Calculated properties

Task: estimate the ωB97M(2)//PBE0-D3(BJ) result for the gas-phase reaction MoO2(NH2)2 → MoO2(NH2) + NH2 (remark: not checked against measurements).
Answer: bond dissociation enthalpy at 298 K 372.7 kJ/mol